{"formula": "β-MoSi2", "sg": "P6222", "case": "B substituting for Si, 1 in 18", "xc": "r2SCAN", "computed HOMO-LUMO energy gap ΔE_HL [eV]": 0.000}
{"formula": "η2-AlCu", "case": "substitutional Zn on the Cu site (Zn_Cu) (site 2 of 3), dopant: Zn, 6.67%", "xc": "PBEsol", "near-Fermi-level density of states (DOS, window half-width ≈ 0.4 eV) [states/eV per atom]": 0.219}
{"formula": "ordered Hf₀.₅Ti₀.₅O₂(001)", "sg": "No. 4", "case": "15.1 Å thick", "xc": "PBEsol", "average nearest-neighbor distance ⟨d_NN⟩ [angstrom]": 1.976, "height difference between the highest and lowest nuclei in the film [angstrom]": 14.38, "shortest nearest-neighbor distance [angstrom]": 1.891}
{"formula": "NbB", "case": "slab cut parallel to the (001) plane, thickness t ≈ 8 Å", "xc": "PBEsol", "work function φ [eV]": 3.54}
{"formula": "CoFe", "case": "slab cut parallel to the (110) plane, thickness t ≈ 10 Å", "xc": "PBEsol", "unit-cell edge length a [angstrom]": 2.802, "lattice parameter b [angstrom]": 3.963, "average nearest-neighbor distance ⟨d_NN⟩ [angstrom]": 2.388, "geometric thickness (center to center of the outermost atoms) [angstrom]": 7.973}
{"formula": "B2AsN", "sg": "P-4m2", "xc": "GFN1-xTB (tight binding)", "K_0 [GPa]": 219}
{"formula": "NiS", "sg": "Fm-3m", "xc": "PBEsol", "near-Fermi-level density of states (DOS, window half-width ≈ 0.2 eV) [states/eV per atom]": 0.657, "mean Fermi speed [10⁵ m/s]": 6.925}
{"formula": "MnS2", "sg": "Fd-3m", "case": "Cr substituting for Mn, 25% Cr", "xc": "PBE", "near-Fermi-level density of states (DOS, window half-width ≈ 0.4 eV) [states/eV per atom]": 0.443, "net spin magnetization integrated over the cell [Bohr magnetons]": 10.61, "largest single-site spin moment (m_max) [Bohr magnetons]": 2.717}
{"formula": "PdNiSi", "sg": "P3m1", "case": "(11-20) surface, 4.0 Å film", "xc": "PBEsol", "surface energy γ [J m⁻²]": 1.66}
{"formula": "InGaNAs(112̄0)", "sg": "No. 156", "case": "7.5 Å thick", "xc": "r2SCAN", "average nearest-neighbor distance ⟨d_NN⟩ [angstrom]": 2.073, "height difference between the highest and lowest nuclei in the film [angstrom]": 6.757, "shortest nearest-neighbor distance [angstrom]": 1.839}
{"formula": "Ga₂AlPAs₂(112̄0)", "sg": "No. 156", "case": "6.0 Å thick", "xc": "SevenNet-l3i5 (machine-learned potential)", "surface energy γ [J m⁻²]": 0.68}
{"formula": "TaWSi4", "sg": "C2/m", "case": "(100) surface, 8.0 Å film", "xc": "PBEsol", "surface energy γ [J m⁻²]": 2.42}
{"formula": "rock-salt ZrN(001)", "case": "11.5 Å thick", "xc": "LDA", "remark": "doubtful: it includes the strain energy of another functional's geometry", "surface energy γ [J m⁻²]": 1.84}
{"formula": "Mg₂ZnCuO₄", "sg": "No. 6", "xc": "r2SCAN", "remark": "doubtful: the cell and its end members may not have kept one structure", "mixing energy relative to MgZnO₂ and MgCuO₂ in the Pmn21 structure [meV/atom]": 79.68}
{"formula": "PtF₄(010)", "sg": "No. 43", "case": "9.6 Å thick", "xc": "PBE", "surface energy γ [J m⁻²]": 0.82}
{"formula": "Al₄NiAg₃", "sg": "No. 166", "xc": "EAM (force field)", "remark": "doubtful: it relaxed to a cell whose proportions differ from the given one's by over 8%", "single-crystal elastic constant C44 [GPa]": 33.61, "Γ-point frequency of the computational cell's topmost phonon branch [cm-1]": 300.5, "VRH Poisson's ratio": 0.355, "isotropic aggregate V_P [km s⁻¹]": 5.237, "v_t (polycrystal) [km s⁻¹]": 2.483, "Debye temperature Θ_D from the average sound velocity [K]": 329.7}
{"formula": "Ta₂VC₃(010)", "sg": "No. 15", "case": "13.9 Å thick", "xc": "PBEsol", "average nearest-neighbor distance ⟨d_NN⟩ [angstrom]": 2.114, "height difference between the highest and lowest nuclei in the film [angstrom]": 12.39, "shortest nearest-neighbor distance [angstrom]": 1.992}
{"formula": "Mg3ZnO4", "sg": "Pm-3m", "xc": "PBEsol", "mean atomic volume [Å³/atom]": 9.4}
{"formula": "bcc Nb", "case": "substitutional Ta atom (Ta_Nb), substitution level 1/32", "xc": "PBE", "ΔE_sub [eV]": -0.02}
{"formula": "In3GaS4", "sg": "P3m1", "case": "Hg substituting for In (site 1 of 3), 1 in 12", "xc": "PBE+D3(BJ)", "remark": "doubtful", "ΔE_sub [eV]": 1.47}
{"formula": "Sc₂AlN₃", "sg": "No. 12", "xc": "MACE-MPA-0 (machine-learned potential)", "K_0 [GPa]": 218}
{"formula": "tetragonal SiS2", "sg": "I-42d", "case": "(110) surface, 9.5 Å film", "xc": "MS2", "EA [eV]": 4.15}
{"formula": "MgZnHf₂O₆", "sg": "No. 146", "xc": "HSE06@PBE", "computed widest gap in the density of states around E_F [eV]": 5.799, "computed HOMO-LUMO energy gap ΔE_HL [eV]": 5.799}
{"formula": "cubic CoGe(001)", "case": "4.6 Å thick", "xc": "LDA", "work function φ [eV]": 4.58}
{"formula": "In₂GaAlO₆", "sg": "No. 187", "case": "neutral antisite Ga on the In sublattice (Ga_In), relative to the pure elements, supercell of 30 atoms", "xc": "SevenNet-l3i5 (machine-learned potential)", "defect formation energy [eV]": -0.34}
{"formula": "LiLu2Pt", "sg": "Fm-3m", "case": "(110) surface, 9.6 Å film", "xc": "r2SCAN", "surface energy γ [J m⁻²]": 1.15}
{"formula": "orthorhombic CaH₂(010)", "case": "7.1 Å thick", "xc": "r2SCAN", "surface energy γ [J m⁻²]": 0.71}
{"formula": "MoB₄", "sg": "No. 71", "case": "neutral missing Mo atom (v_Mo), cell size N_atoms = 40", "xc": "PBEsol", "mean radial displacement of the defect's first coordination shell (positive outward) [angstrom]": -0.060, "largest displacement magnitude among host-lattice atoms [angstrom]": 0.068}
{"formula": "BaAg2SnSe4", "sg": "I222", "case": "(001) surface, 8.6 Å film", "xc": "PET-OMat-S (machine-learned potential)", "surface energy γ [J m⁻²]": 0.18}
{"formula": "In₃Ga₂AlP₆", "sg": "No. 156", "case": "neutral antisite Al on the In sublattice (Al_In) (site 3 of 3), cell size N_atoms = 36", "xc": "PBEsol", "mean radial displacement of the defect's first coordination shell (positive outward) [angstrom]": -0.135, "largest displacement magnitude among host-lattice atoms [angstrom]": 0.151}
{"formula": "TaWGe₂Si₂", "case": "slab cut parallel to the (100) plane, roughly 8 angstroms thick, using the ordered phase's crystallographic axes, outermost germanium atoms replaced by carbon", "xc": "PW91", "near-Fermi-level density of states (DOS, window half-width ≈ 0.2 eV) [states/eV per atom]": 0.524}
{"formula": "LaSiGeTaO₈(100)", "sg": "No. 119", "case": "6.9 Å thick", "xc": "PBE", "computed E_g (direct) [eV]": 3.044}